Calculated properties

We ran HSE12s on Ga3Al4P3As4 (R3m) (on the lattice of In3Al4P3As4) and found that its computed energy band gap is 1.53 eV.
When BaCa2P2 (P-3m1) (-1.5% uniaxial strain along [11-20]) is calculated with r²SCAN, the mean ε_trans is 0.491 %.
When RbRhSe2 (R-3m) is calculated with PBEsol, the minimum optical phonon frequency ω_min at the Γ point (imaginary modes negative) is 74.70 1/cm.
When AlNbHf2C4 (Pmmm) is calculated with r2SCAN+SOC, the density of states N(E) averaged over approximately EF ± 0.2 eV is 0.121 states/eV per atom.
When Ag5Ba2AsSe5S (Cm) is calculated with BEEF-vdW (remark: doubtful), the hole effective mass (harmonic mean over directions) is 1.090 m_0.
We ran vdW-DF3-opt2 on B2 ReTi and found that its density of states N(E) averaged over approximately EF ± 0.2 eV is 0.738 states/eV per atom and its Fermi velocity averaged over the Fermi surface is 6.353 10⁵ m/s.
We ran PBEsol on ZnPt3Sc2 (P-3m1) and found that its density of states N(E) averaged over approximately EF ± 0.2 eV is 0.510 states/eV per atom, its elastic stiffness coefficient c11 is 213.3 GPa, its elastic stiffness coefficient c12 is 142.4 GPa, its elastic stiffness coefficient c13 is 115.0 GPa, its elastic stiffness coefficient c33 is 251.4 GPa and its elastic stiffness coefficient c44 is -7.90 GPa.
We ran r²SCAN on V2MoZn (Immm) and found that its computed energy band gap is 0.00 eV.
When CuPdScY (F-43m) is calculated with PBEsol (remark: without LO-TO splitting), the top zone-centre optical mode is 203 1/cm.
When CuNiZn (Imma) (keeping the MgNiCu lattice) is calculated with r2SCAN+rVV10, the computed energy band gap is 0.00 eV.
We ran PBEsol0 on ScSeF (C2/m) (+2.25% (001) biaxial strain) and found that its computed lowest direct bandgap is 3.417 eV.
We ran SCAN on MgIrPtZn (F-43m) and found that its density of states N(E) averaged over approximately EF ± 0.2 eV is 0.246 states/eV per atom and its Fermi velocity averaged over the Fermi surface is 10.35 10⁵ m/s.
We ran RPA@r2SCAN on GaRbPH (P3m1) and found that its E_f is -0.46 eV per atom.
When TiZrBa2Se6 (Fm-3m) is calculated with r2SCAN+rVV10, the computed energy band gap is 0.00 eV.
We ran LDA on Ga2InBAs4 (R3m) (remark: doubtful: it includes the strain energy of another functional's geometry) and found that its E_f is -0.01 eV per atom.
We ran SevenNet-l3i5 (machine-learned potential) on Au2KPSe4 (I222) and found that its E_f is -0.36 eV per atom.